Simulation summary

Ba2SrY4O9 (space group R3) | LDA (remark: doubtful: it includes the strain energy of another functional's geometry) | energy of mixing from Sr3Y4O9 and Ba3Y4O9 in the R3 structure 11.83 meV/atom